trigonal lithium zirconium nitride (Li2ZrN2) [P-3m1], neutral V_N defect, 45-site supercell, all Δμ = 0 relative to the elemental phases | MACE-MPA-0 (machine-learned potential) | E_f 2.83 eV
rhombohedral Sn2Ge5Si [R3m], neutral Si_Ge defect (site 2 of 5), 32-site supercell, all Δμ = 0 relative to the elemental phases | DFT-r2SCAN | E_f 0.13 eV
monoclinic GeSi2N4 [Cc], neutral V_Si defect (site 2 of 2), 28-site supercell, all Δμ = 0 relative to the elemental phases | DFT-PBEsol | E_f 10.45 eV
SnTe2 [I41/amd], neutral Sn vacancy, 24-atom cell, Sn-rich | DFT-r2SCAN | E_f 1.56 eV
MoTe4Br, neutral V_Mo defect in a sheet, 36-site supercell, all Δμ = 0 relative to the elemental phases | DFT (LDA) | E_f 2.26 eV
Sc2InAlN4 [P2/m], neutral In vacancy, 32-atom cell, from the pure elements | PET-OMat-S+D3(BJ) (machine-learned potential) | E_f 4.70 eV
monoclinic Hf2ZrTiS8 (hafnium zirconium titanium sulfide) [P2/m], neutral V_S defect (next to 2 Hf and 1 Ti), 24-site supercell, all Δμ = 0 relative to the elemental phases | MACE-MPA-0+D3(BJ) (machine-learned potential) | E_f 3.29 eV
zinc-blende carborundum, neutral V_Si defect, 54-atom supercell, C-rich conditions | DFT (LDA) (remark: doubtful: it includes the strain energy of another functional's geometry) | E_f 7.35 eV
trigonal ScGa3Al2N6 (scandium gallium aluminum nitride) [P3m1], neutral V_Al defect (site 2 of 2), 36-site supercell, all Δμ = 0 relative to the elemental phases | SevenNet-l3i5 (machine-learned potential) | E_f 8.74 eV
orthorhombic W3MoS8 (tungsten molybdenum sulfide) [Pmm2], neutral Li_i defect, 24-site supercell, all Δμ = 0 relative to the elemental phases | DFT-PBEsol (remark: doubtful: it includes the strain energy of another functional's geometry) | E_f -0.27 eV
palladium disulfide (PdS2), neutral S_Pd defect in a sheet, 24-atom supercell, S-rich conditions | vdW-DF2 (remark: doubtful: it includes the strain energy of another functional's geometry) | E_f 0.86 eV
orthorhombic Au-Cu-Sn compound Au3Cu3Sn2 [Amm2], neutral V_Sn defect (site 2 of 2), 32-site supercell, all Δμ = 0 relative to the elemental phases | DFT-r2SCAN (remark: doubtful: it includes the strain energy of another functional's geometry) | E_f 0.10 eV
triclinic Mg3In2SiO8 [P1], neutral V_In defect (site 1 of 2), 28-site supercell, all Δμ = 0 relative to the elemental phases | MACE-MPA-0+D3(BJ) (machine-learned potential) | E_f 8.33 eV
triclinic Ga3Al2BAsSb5 [P1], neutral B_i defect, 24-site supercell, all Δμ = 0 relative to the elemental phases | DFT-PBE (remark: doubtful: it includes the strain energy of another functional's geometry) | E_f 2.59 eV
cubic Co-Al-Fe compound Co4Al3Fe [Im-3m], neutral Al_Co defect, 32-site supercell, all Δμ = 0 relative to the elemental phases | DFT-PBE | E_f 0.92 eV
orthorhombic Pb3HgSeTe3 [Amm2], neutral Pb_Se defect, 32-site supercell, all Δμ = 0 relative to the elemental phases | DFT-r2SCAN | E_f 2.06 eV
orthorhombic Ca-Hg compound CaHg [Cmmm], neutral V_Ca defect, +1% biaxial (110) strain, 32-atom supercell, Hg-rich conditions | PBE+D3(BJ) (remark: doubtful: it includes the strain energy of another functional's geometry) | E_f 1.06 eV
AuIn4 [I4/mmm], neutral In vacancy (12-fold site), 25-atom cell, In-rich | DFT-r2SCAN (remark: doubtful) | E_f 0.09 eV
tetragonal CdHgSe2 (cadmium mercury selenide) [P-4m2], neutral F_i defect, 32-site supercell, all Δμ = 0 relative to the elemental phases | AM05 (remark: doubtful: it includes the strain energy of another functional's geometry) | E_f -1.36 eV
trigonal WMoSe3Te [P3m1], neutral V_W defect, 24-site supercell, all Δμ = 0 relative to the elemental phases | PET-MAD-S 1.6+D3(BJ) (machine-learned potential) | E_f 2.56 eV
orthorhombic strontium hafnium oxide (SrHfO3) [Pnma], neutral V_Sr defect, 40-site supercell, all Δμ = 0 relative to the elemental phases | SevenNet-0+D3(BJ) (machine-learned potential) | E_f 8.63 eV
Si3C2 [R-3m], neutral C-on-Si antisite (next to 1 C), 40-atom cell, Si-rich | SevenNet-l3i5 (machine-learned potential) | E_f 1.20 eV
Ti2NbCN2 [P3m1], neutral Ti vacancy (next to 6 N), 24-atom cell, from the pure elements | DFT-PBE (remark: doubtful: it includes the strain energy of another functional's geometry) | E_f 3.54 eV
rhombohedral Ga3Ge2 (gallium germanide) [R-3m], neutral V_Ga defect (next to 6 Ga and 6 Ge), 35-atom supercell, Ga-rich conditions | DFT-PBE | E_f 0.09 eV